DFT results

We ran PBEsol+D3(BJ) on a 2D slab of rhombohedral LuTlAsCl (R3m) (layer count 1) (remark: doubtful: it includes the strain energy of another functional's geometry) and found that its formation energy is -1.08 eV per atom.

When trigonal MoSSe (P-3m1) is calculated with DFT (PBE), the calculated smallest direct gap is 1.586 eV.